Simulation summary

According to SCAN, cubic FeCaSrBeO6 [F-43m, no. 216] (remark: doubtful: it includes the strain energy of another functional's geometry) has a formation energy of -1.57 eV per atom.
According to r2SCAN, tetragonal intermetallic Ni4Ag [I4/m, no. 87] has an average volume per atom of 11.9 Å3/atom.
According to PBEsol, tetragonal Ag4InSnSb2 (silver indium tin antimonide) [P-4m2, no. 115] has an average DOS within approximately ±0.2 eV of the Fermi level of 0.357 states/eV per atom.
At the r2SCAN level, HgCd5Se3Te3 [Pm] shows a formation energy of -0.56 eV per atom.
At the PBEsol level, tetragonal intermetallic Ca2MgHg4Ga3 [P-4m2, no. 115] shows a single-crystal elastic constant C33 of 90.99 GPa, a single-crystal elastic constant C44 of 19.47 GPa, a Hill-averaged Poisson ratio of 0.343, a longitudinal wave velocity of the polycrystalline aggregate of 3.150 km/s, an aggregate shear-wave velocity V_S of 1.539 km/s and a Debye temperature Θ_D from the average sound velocity of 182.4 K.
At the vdW-DF2 level, Ti5Zr [Amm2] shows an average DOS within approximately ±0.2 eV of the Fermi level of 1.283 states/eV per atom.
According to MS-PBEl, hexagonal CsTiI3 (cesium titanium iodide) [P63/mmc, no. 194] (+1% biaxial strain in the (10-10) plane) has a net magnetic moment μ of 0.40 Bohr magnetons per atom.
At the BEEF-vdW level, Li3CuF6 [R3] shows a net magnetic moment μ of 0.20 Bohr magnetons per atom.
At the Hartree-Fock level, CaNbVO6 [Cm] shows a strong-absorption edge at α = 10 × 10⁴ cm⁻¹ of 12.51 eV, an optical reflectance for 589 nm light of 6.269 %, a refractive index n (λ = 589 nm) of 1.668, a k at 589 nm of 0.000, a refractive index n (λ = 193 nm) of 1.740 and a k at 193 nm of 0.000.
At the MACE-MPA-0 (machine-learned potential) level, rhombohedral intermetallic Y2Zr2Rh3 [R-3m, no. 166] shows an arithmetic mean of the Voigt and Reuss shear moduli of 30.69 GPa, a Young's modulus E in the Hill approximation of 83.19 GPa, a single-crystal elastic constant C11 of 147.8 GPa, a single-crystal elastic constant C12 of 83.92 GPa, a single-crystal elastic constant C13 of 78.59 GPa and a single-crystal elastic constant C33 of 104.8 GPa.
At the rVV10 level, monoclinic Ti2NbMoSe8 (titanium niobium molybdenum selenide) [Cm, no. 8] shows an average DOS within approximately ±0.4 eV of the Fermi level of 0.605 states/eV per atom, a spin polarization around the Fermi energy of 9.95 % and a maximum local spin moment of 0.419 Bohr magnetons.
According to MACE-MPA-0 (machine-learned potential), orthorhombic CdPbAs2 (cadmium lead arsenide) [Ama2, no. 40] (remark: without LO-TO splitting) has an ω_max(Γ) of 205 cm⁻¹.
At the PBEsol+SOC level, Mn2N [P-31m] (spins up-up-down) shows a maximum local spin moment of 1.837 Bohr magnetons, a maximum magnitude of the site-projected orbital moment of 0.008 Bohr magnetons and an E − E(FM start) of -19.76 meV per Mn atom. As measured, Mn2N (ξ-Fe2N type, Pbcn) has an ordered moment of 1.4 μB (for Mn, 230 K, neutron diffraction).
At the SCAN level, CsCl-type CaTe shows a formation energy of -1.49 eV per atom. When CaTe (B1, Fm-3m) is measured, the formation enthalpy is -263.6 kJ/mol, or -1.366 eV/atom (298.15 K).
At the MACE-MPA-0 (machine-learned potential) level, orthorhombic intermetallic Fe7Mn [Cmmm, no. 65] shows a formation energy of 0.02 eV per atom.
At the PBEsol level, NaH6PO6 [P212121] (at 2.5 GPa) (remark: without LO-TO splitting) shows an ω_max(Γ) of 3506 cm⁻¹.